[DFT-r2SCAN] magnesium mercury zinc selenide (Mg2HgZnSe4) (I-42m), Be_Mg defect, 1/8 substitution: lattice constant a = 5.919 Å, lattice constant c = 11.59 Å, mean distance from the doped site to its 4 nearest neighbours = 2.291 Å, change in volume per atom = -2.579 %
[vdW-DF] Li4Sr3Ge2N6 (C2/m), P_N defect (5-fold site), 1/18 substitution (remark: doubtful: it includes the strain energy of another functional's geometry): substitution energy = 0.5 eV
[DFT-PBEsol] ZrRhZnIn intermetallic (F-43m): density of states within about 0.4 eV of the Fermi level = 0.424 states/eV per atom
[HSE06+D3] lithium platinum bromide (Li2PtBr6) (P-31m): computed band gap = 2.9 eV
[DFT-HSE06] Fe3Pt (P63/mmc), (10-10) surface, 11.2 Å film: work function = 4.6 eV
[SOGGA] Ti3NbRu3Co intermetallic (Amm2), V_Ru⁰ defect (next to 2 Co, 2 Nb, 4 Ru and 6 Ti), 32-atom simulation cell: density of states within about 0.4 eV of the Fermi level = 0.701 states/eV per atom, spin polarisation near the Fermi level = 13.70 %, net spin moment of the cell = 3.897 μB, largest spin moment on one atom = 1.033 μB
[PET-OMat-S (machine-learned potential)] palladium nickel telluride (Pd2NiTe6) (P-31m), (10-10) face, d_slab = 6.0 Å: surface energy = 0.5 J/m²
[DFT-HSE06] strontium gold germanide (Sr2Au2Ge3) (P21/m): density of states within about 0.4 eV of the Fermi level = 0.265 states/eV per atom
[r²SCAN+rVV10] ordered NbSe0.25S2.75 (Pm): density of states within about 0.4 eV of the Fermi level = 0.224 states/eV per atom
[DFT-r2SCAN] Y8Zn2In intermetallic (C2/m), (010) face, d_slab = 7.7 Å: computed band gap = 0.0 eV
[DFT-PBEsol] Ti4TaNb3Ru8 intermetallic (R-3m): formation energy = -0.5 eV per atom
[OFR2] Sc8P3S4 (C2/m), As_P defect (site 2 of 2), 1/6 substitution: density of states within about 0.4 eV of the Fermi level = 0.422 states/eV per atom